compound	case	functional	remark	result
Co(CO)3(NO) adsorbed on the mixed aluminum/cobalt-terminated (110) face of CoAl already covered with 4.4 hydrogen atoms per square nanometer	0.91 nm² cell	r2SCAN+rVV10//rev-vdW-DF2	the same calculation in rev-vdW-DF2 missed its lab check on clean surfaces; the slab's lower magnetic state isn't used	energy of adsorption (negative = exothermic) -3.42 eV
TaCl5 adsorbed on the clean GaAs(110) surface	coverage 0.74 per nm², intact	RPBE-D3//r2SCAN+rVV10	the same calculation in r2SCAN+rVV10 missed its lab check	adsorption energy, defined as E(adsorbate/surface) − E(surface) − E(free adsorbate) -1.37 eV
EtOH adsorbed on GaN(10-10), with one OH on each top Ga and one H on each top N	coverage 1.01 per nm², intact	HSE06-D3//r2SCAN+rVV10	not checked against measurements	adsorption energy, defined as E(adsorbate/surface) − E(surface) − E(free adsorbate) -0.79 eV
CF2 on Ge(111) terminated by one Cl atom per surface Ge atom	coverage 0.80 per nm², intact	HSE06-D3//r2SCAN+rVV10	not checked against measurements; at best metastable, as a reacted form is lower in r2SCAN+rVV10	adsorption energy, defined as E(adsorbate/surface) − E(surface) − E(free adsorbate) -0.11 eV
Sc(acac)3 adsorbed on Al/Sc-terminated Al3Sc(111) precovered with 2.5 CH3CH(CH2)CH3 per nm²	2.03 nm² cell, acac: acetylacetonate	rev-vdW-DF2	this method missed its lab check on clean surfaces	energy of adsorption (negative = exothermic) -2.35 eV; adsorption energy difference from the bare surface (positive if weaker) 0.57 eV
SiCl4 on Si-terminated NiSi2(111) with a preadsorbed CH3 density of 3.5 × 10¹⁴ cm⁻²	1.15 nm² cell	optB88-vdW//rev-vdW-DF2	the same calculation in rev-vdW-DF2 missed its lab check on clean surfaces	energy of adsorption (negative = exothermic) -0.59 eV; adsorption energy difference from the bare surface (positive if weaker) -0.08 eV
atomic I adsorbed on Co/Si-terminated CoSi(100) precovered with 1.9 (EtCp) per nm²	1.56 nm² cell	RPBE//rev-vdW-DF2	the same calculation in rev-vdW-DF2 missed its lab check on clean surfaces	energy of adsorption (negative = exothermic) -2.09 eV
AlH3(N(CH3)3) adsorbed on Al-terminated Al3Ta(110) precovered with 8.6 CH3O per nm²	1.4 nm² cell	RPBE//rev-vdW-DF2	the same calculation in rev-vdW-DF2 missed its lab check on clean surfaces; an adsorbed state may be short-lived; it may split as it lands; the layer has a lower arrangement that the search missed	energy of adsorption (negative = exothermic) 0.17 eV
RuCp2 adsorbed on Si(100)-(2×1), with one Br on each dimer atom	coverage 0.85 per nm², intact	HSE06-D3//r2SCAN+rVV10	not checked against measurements	adsorption energy, defined as E(adsorbate/surface) − E(surface) − E(free adsorbate) -0.64 eV
ZrCl4 adsorbed on the clean ZrN(100) surface	coverage 0.73 per nm², intact	r2SCAN+rVV10	this method missed its lab check	adsorption energy, defined as E(adsorbate/surface) − E(surface) − E(free adsorbate) -5.30 eV
Al(EtCp)Cl2 adsorbed on Al-terminated NiAl(100)	-	RPBE//rev-vdW-DF2	the same calculation in rev-vdW-DF2 missed its lab check; an adsorbate's ring lies on the surface, and has nearly left its metal	energy of adsorption (negative = exothermic) -1.61 eV; formation energy referenced to solid Al and gas-phase CH4, HCl and H2 4.30 eV
atomic N adsorbed on hydroxylated tetragonal SrTiO3(001), SrO-ended, with 3.3 OH that bridge two Sr and 3.3 lattice OH per nm²	coverage 0.83 per nm²	ωB97M-V//r2SCAN+rVV10	not checked against measurements; the real surface's reconstruction is left out; the surface is metastable, as it has a lower form; a bond of the surface opens	adsorption energy, defined as E(adsorbate/surface) − E(surface) − E(free adsorbate) -1.53 eV; E(adsorbate/surface) − E(surface) − ½E(N2) 3.48 eV